Compound; Space group; Case; Theory; Vacuum work function [eV]
monoclinic Mo8 Ta1 W2 (110); C2/m, #12; film 4.1 angstroms in thickness; HSE06 hybrid DFT; 4.1